Computed values

[HSE06] Ti7Al in P4/mmm: theoretical band gap = 0.00 eV